Simulation summary

SevenNet-l3i5+D3(BJ) (machine-learned potential) predicts that MgZnO2 (C2/c) has a relative energy E_rel (reference: C2/m ordering) of -0.098 meV atom⁻¹.